Crystal; Space group; System; Theory; Remark; Result
BiSn₅Mg₆; No. 71; (001)-oriented surface, 14.5 Å film; r2SCAN+D3(BJ); doubtful: the cells may differ in a second way, such as a distortion that only some of them made, so their differences needn't come from the stated change; γ_surf 0.66 J m⁻²
MgS (magnesium sulfide); No. 136; (100)-oriented surface, 10.2 Å film; HSE12; -; EA 2.66 eV
Al₂In₃N₃P₂; No. 8; (010)-oriented surface, 7.2 Å film; HSE; -; theoretical bandgap energy 1.77 eV
GaInYLa; No. 99; (110)-oriented surface, 5.2 Å film; r²SCAN; -; density of states N(E) averaged over approximately EF ± 0.2 eV 0.828 states/eV per atom
MnLaSi; No. 129; (100)-oriented surface, 10.0 Å film; GGA-PBEsol; -; net magnetic moment μ 0.58 μB/atom
Cr23C6; Fm-3m; S substituting for C, 1 in 6; TM; doubtful: it includes the strain energy of another functional's geometry; substitution energy E_sub 0.46 eV
Ni8Te; I4/mmm; -; GGA-PBEsol; -; average volume per atom 11.3 Å³ per atom
MoNbV₂Te₈; No. 25; neutral native vanadium interstitial, 24-atom cell; BEEF-vdW; doubtful; "density of states N(E) averaged over approximately EF ± 0.4 eV 0.603 states/eV per atom; spin polarization near EF -24.33 %; total magnetic moment per cell 2.846 μB; largest atomic spin magnetic moment 1.257 μB"
InYAl2N4; P3m1; Ti substituting for Al (site 1 of 2), under +3% of biaxial strain in the (0001) plane (on the ordered crystal's own axes), 1 in 8; mBEEF; doubtful: the moment doesn't fit the electron count, so bands are partly filled on this k-mesh; "theoretical width of the largest electronic gap close to EF 1.672 eV; theoretical occupied-unoccupied gap 0.000 eV"
LaIr4Ge6; I-42m; (001) surface, 4.5 Å film; PET-OMat-S (machine-learned potential); -; γ_surf 1.11 J m⁻²
CuGe₄; No. 152; -; r²SCAN; -; E_form 0.32 eV per atom
Ga₂Co₃IrMn₂; No. 115; -; PBEsol+DMFT; -; "highest long-lived on-site d-electron moment in the paramagnetic (PM) phase 3.400 μB; max. d-shell μ_inst 3.593 μB"
Sn₂S₃Te; No. 156; neutral Te vacancy, 24-atom cell, from the pure elements; LDA; -; defect formation enthalpy ΔHf 0.43 eV
HfPtCuIn; F-43m; -; HSE; -; density of states N(E) averaged over approximately EF ± 0.4 eV 0.242 states/eV per atom
Sn₃Nb₄; No. 139; Ga atom occupying a Sn lattice site (14-fold site), 1 in 15; vdW-DF3-opt2; -; density of states N(E) averaged over approximately EF ± 0.4 eV 0.588 states/eV per atom
Ca3Au8Si3; P-1; Pd substituting for Au (site 4 of 4), 1 in 16; WC; doubtful: it includes the strain energy of another functional's geometry; substitution energy E_sub -0.64 eV